BaCdSbF [#129] by r2SCAN+rVV10 => lattice thermal conductivity in r2SCAN with dispersion forces at 300 K in the worst direction 1.77 W/(m K), share of the lattice thermal conductivity that is tunnelling between modes at 300 K by the Boltzmann equation in r2SCAN 4 %, mean width of the phonons, as a share of their frequency, in r2SCAN with dispersion forces at 300 K 2.8 %, ratio of the lattice thermal conductivity in r2SCAN with dispersion forces at 300 K in the best direction to that in the worst 1.6, free path beyond which half of the heat is carried at 300 K by the Boltzmann equation in r2SCAN 31.4 nm, mean lattice thermal conductivity with one isotope of each element at 300 K by the Boltzmann equation in r2SCAN 2.51 W/(m K)